Simulation summary

r2SCAN with semicore states run on indium zinc oxide (amorphous, 1 In per 5 Zn), Zn atom (bonded to 4 O at 1.89 to 2.06 Å), pristine, quenched model 3 (remark: such values missed their lab check; a learned potential made the glass) finished: nuclear quadrupole coupling constant C_Q of ⁶⁷Zn = -20.9 MHz
r2SCAN meta-GGA run on amorphous multicomponent oxide with In, Ga and Zn cations in a mole ratio of 1:3:6, Zn atom (neighbours O at 1.93, 2.00 and 2.05 Å; H at 1.66 Å; nearest metal Zn at 2.92 Å; 1.66 Å from the defect) at an O vacancy holding two H (charge 0; as two H on metals; the missing O was bonded to 4 Zn; nearest metals Zn at 1.8 Å, Zn at 2.1 Å, Zn at 2.4 Å, Zn at 2.8 Å and Ga at 3.4 Å) (remark: such values missed their lab check; a learned potential made the glass) finished: nuclear quadrupole coupling constant C_Q of ⁶⁷Zn = -13.1 MHz, electric-field-gradient (EFG) asymmetry η = 0.40
LAK on r2SCAN geometries run on amorphous In-Zn oxide (In:Zn = 1:1), Zn atom (bonded to 4 O at 1.90 to 2.02 Å), defect-free, quenched sample 7 (remark: such values missed their lab check; a learned potential made the glass) finished: nuclear quadrupole coupling constant C_Q of ⁶⁷Zn = 14.8 MHz
r2SCAN meta-GGA run on gallium zinc oxide (amorphous, 1 Ga per 1 Zn), Zn atom (neighbours O at 1.94, 1.96, 1.96 and 1.96 Å; nearest metal Ga at 3.11 Å; 3.59 Å from the defect) at an O vacancy (charge +2; the missing O was bonded to 2 Ga and 1 Zn; nearest metals Ga at 2.0 Å, Ga at 2.1 Å, Zn at 2.1 Å, Ga at 2.2 Å and Ga at 3.2 Å) (remark: such values missed their lab check; a learned potential made the glass; includes a lasting rearrangement of the glass) finished: nuclear quadrupole coupling constant C_Q of ⁶⁷Zn = -9.3 MHz, electric-field-gradient (EFG) asymmetry η = 0.54
r2SCAN with semicore states run on indium zinc oxide (amorphous, 1 In per 3 Zn), Zn atom (bonded to 4 O at 1.90 to 2.03 Å) (the 2nd highest in coupling of 4 such), pristine, quenched model 5 (remark: such values missed their lab check; a learned potential made the glass) finished: nuclear quadrupole coupling constant C_Q of ⁶⁷Zn = -19.8 MHz
HSE06 on r2SCAN geometries run on amorphous In-Ga-Zn oxide (In:Ga:Zn = 5:1:3), Zn atom (bonded to 4 O; 3.31 Å from the defect) at an O vacancy holding one H (charge -1; as H on metal; the missing O was bonded to 4 In; nearest metals In at 1.7 Å, In at 1.8 Å, In at 2.2 Å, In at 2.4 Å and Zn at 3.2 Å) (remark: such values missed their lab check; a learned potential made the glass; it may ionize in a larger cell; metals trap two of the electrons, and in HSE06 such forms are almost never as stable as charge +1) finished: nuclear quadrupole coupling constant C_Q of ⁶⁷Zn = 14.7 MHz
r2SCAN meta-GGA run on amorphous In-Ga-Zn oxide (In:Ga:Zn = 2:1:2), Zn atom (bonded to 4 O; 2.53 Å from the defect) at interstitial H (charge +1; as a hydroxyl; nearest metals Zn at 2.5 Å, In at 2.7 Å, Zn at 2.7 Å, In at 2.8 Å and In at 3.5 Å) (remark: such values missed their lab check; a learned potential made the glass; includes a lasting rearrangement of the glass; the sign means little, as η is near 1) finished: nuclear quadrupole coupling constant C_Q of ⁶⁷Zn = -6.6 MHz, electric-field-gradient (EFG) asymmetry η = 0.92
LAK on r2SCAN geometries run on gallium zinc oxide (amorphous, 1 Ga per 2 Zn), Zn atom (bonded to 5 O; 2.62 Å from the defect) at an O vacancy (charge +2; the missing O was bonded to 4 Zn; nearest metals Zn at 2.2 Å, Zn at 2.6 Å, Zn at 2.8 Å, Ga at 3.1 Å and Zn at 3.3 Å) (remark: such values missed their lab check; a learned potential made the glass; includes a lasting rearrangement of the glass) finished: nuclear quadrupole coupling constant C_Q of ⁶⁷Zn = 22.4 MHz
r2SCAN with semicore states run on gallium zinc oxide (amorphous, 1 Ga per 5 Zn), Zn atom (bonded to 4 O at 1.98 to 2.05 Å), pristine, quenched model 7 (remark: such values missed their lab check; a learned potential made the glass) finished: nuclear quadrupole coupling constant C_Q of ⁶⁷Zn = -18.0 MHz
LAK on r2SCAN geometries run on amorphous InGaZnO4, Zn atom (bonded to 4 O; 3.65 Å from the defect) at an O vacancy holding one H (charge -1; as H on metal; the missing O was bonded to 2 Ga and 1 Zn; nearest metals Ga at 1.5 Å, Ga at 1.5 Å, Zn at 2.0 Å, Zn at 3.8 Å and In at 3.8 Å) (remark: such values missed their lab check; a learned potential made the glass; metals trap two of the electrons, and in HSE06 such forms are almost never as stable as charge +1) finished: nuclear quadrupole coupling constant C_Q of ⁶⁷Zn = -12.5 MHz
LAK on r2SCAN geometries run on amorphous multicomponent oxide with In, Ga and Zn cations in a mole ratio of 4:2:3, Zn atom (neighbours O at 1.91, 1.97 and 2.14 Å; H at 1.64 Å; nearest metal In at 3.03 Å; 1.64 Å from the defect) at an O vacancy holding one H (charge -1; as H on metal; the missing O was bonded to 1 In, 1 Ga and 2 Zn; nearest metals Zn at 1.6 Å, Ga at 1.7 Å, Zn at 2.0 Å, In at 2.6 Å and Zn at 3.2 Å) (remark: such values missed their lab check; a learned potential made the glass; it may ionize in a larger cell; metals trap two of the electrons, and in HSE06 such forms are almost never as stable as charge +1) finished: nuclear quadrupole coupling constant C_Q of ⁶⁷Zn = 24.1 MHz, electric-field-gradient (EFG) asymmetry η = 0.75
r2SCAN meta-GGA run on amorphous multicomponent oxide with In, Ga and Zn cations in a mole ratio of 1:1:4, Zn atom (bonded to 4 O; 2.33 Å from the defect) at an O vacancy with one H 3.6 Å away (charge -1; as H on metal; the missing O was bonded to 2 In and 2 Zn; the metals nearest to the vacant site are In at 1.8 Å, In at 2.1 Å, Zn at 2.3 Å, Zn at 2.4 Å and In at 3.5 Å) (remark: such values missed their lab check; a learned potential made the glass; it may ionize in a larger cell; metals trap two of the electrons, and in HSE06 such forms are almost never as stable as charge +1) finished: nuclear quadrupole coupling constant C_Q of ⁶⁷Zn = 49.5 MHz, electric-field-gradient (EFG) asymmetry η = 0.71